r2SCAN+rVV10 run on Cmce BaSiN2(010) on top of Fm-3m LaN(100) finished: interfacial work of separation = 0.604 J/m^2, minimum distance across the interface d_min = 2.91 Å